Simulation summary

Task: estimate the r2SCAN+rVV10 result for rhombohedral Ge$_2$PoI$_2$ (No. 160) (remark: without LO-TO splitting).
Answer: top zone-centre optical mode 194 cm-1

Task: estimate the r²SCAN result for orthorhombic ScLaSrO$_4$ (No. 63) (remark: without LO-TO splitting).
Answer: top zone-centre optical mode 654 cm-1